Simulation summary

gas-phase dissociative ionization e⁻ + Se(OEt) → Se⁺ + OEt + 2 e⁻
functional: CCSD(T)//ωB97X-D3(BJ)
remark: not checked against measurements; a structure keeps a stray imaginary mode
thermochemical threshold energy at 0 K: 11.98 eV

F-atom loss on electron ionization of gaseous CH2FO (products: HCHO⁺ + F + 2 e⁻), parent molecule: fluoromethoxy radical
functional: r²SCAN-D4//ωB97X-D3(BJ)
remark: not checked against measurements
thermochemical threshold energy at 0 K: 12.74 eV

the gas-phase dissociative ionization e⁻ + B(OiPr)2 → B(OiPr)⁺ + OiPr + 2 e⁻
functional: PBE0-D3(BJ)//ωB97X-D3(BJ)
remark: not checked against measurements
thermochemical threshold energy at 0 K: 12.20 eV

dissociative electron attachment to gas-phase Bi(SiH3)3 producing Bi(SiH3)2⁻ and SiH3
functional: B2GP-PLYP-D3(BJ)//ωB97X-D3(BJ)
remark: not checked against measurements
thermochemical threshold energy at 0 K: 0.46 eV

dissociative electron attachment to gas-phase AsHF2 yielding F⁻ and AsHF
functional: ωB97M-V//ωB97X-D3(BJ)
remark: not checked against measurements
thermochemical threshold energy at 0 K: 1.28 eV

TiCl2(NH3)⁻ + Cl dissociation channel of electron attachment to an isolated TiCl3(NH3) molecule
functional: ωB97M-V//ωB97X-D3(BJ)
remark: not checked against measurements; a ground state's spin is unsure; spin-contaminated
thermochemical threshold energy at 0 K: 3.97 eV

the gas-phase dissociative ionization e⁻ + WF → W + F⁺ + 2 e⁻
functional: ωB97M-V//ωB97X-D3(BJ)
remark: not checked against measurements; a ground state's spin is unsure
thermochemical threshold energy at 0 K: 22.89 eV

the gas-phase dissociative ionization e⁻ + GaCl2(AsH3) → GaCl(AsH3)⁺ + Cl + 2 e⁻
functional: r²SCAN-D4//ωB97X-D3(BJ)
remark: not checked against measurements
thermochemical threshold energy at 0 K: 10.73 eV

gas-phase ion-pair formation e⁻ + InMe(NMe2) → InMe⁺ + NMe2⁻ + e⁻
functional: r²SCAN-D4//ωB97X-D3(BJ)
remark: not checked against measurements
thermochemical threshold energy at 0 K: 7.91 eV

CF3SO3⁺ (rearranged) + H + 2e⁻ channel in the electron ionization of gas-phase CF3SO3H, parent molecule: trifluoromethanesulfonic acid
functional: PBE0-D3(BJ)//ωB97X-D3(BJ)
remark: not checked against measurements
thermochemical threshold energy at 0 K: 13.09 eV

gas-phase dissociative electron attachment e⁻ + NbEtF4 → NbF4 + C2H5⁻
functional: r²SCAN-D4//ωB97X-D3(BJ)
remark: not checked against measurements
thermochemical threshold energy at 0 K: 2.63 eV

gas-phase dissociative electron attachment e⁻ + PO(OMe) → PO⁻ + OCH3
functional: PBE0-D3(BJ)//ωB97X-D3(BJ)
remark: not checked against measurements
thermochemical threshold energy at 0 K: 2.90 eV

gas-phase dissociative electron attachment e⁻ + Hacnac → CH3C(O)CHC(CH3)NH + CH3⁻, parent molecule: 4-methylamino-3-penten-2-one
functional: PBE0-D3(BJ)//ωB97X-D3(BJ)
remark: not checked against measurements
thermochemical threshold energy at 0 K: 3.45 eV

gas-phase dissociative ionization e⁻ + BMe2(OtBu) → BMe(OtBu)⁺ + CH3 + 2 e⁻
functional: ωB97M-V//ωB97X-D3(BJ)
remark: not checked against measurements
thermochemical threshold energy at 0 K: 9.43 eV

B⁻ + H2O channel in DEA to B(OH2) in the gas phase
functional: B2GP-PLYP-D3(BJ)//ωB97X-D3(BJ)
remark: not checked against measurements; the neutral has a lower form
thermochemical threshold energy at 0 K: -0.05 eV

gas-phase dissociative ionization e⁻ + TaCl3(NMe2) → TaCl3 + NMe2⁺ + 2 e⁻
functional: r²SCAN-D4//ωB97X-D3(BJ)
remark: not checked against measurements; a ground state's spin is unsure; the ion is taken intact, though it has a lower isomer
thermochemical threshold energy at 0 K: 12.29 eV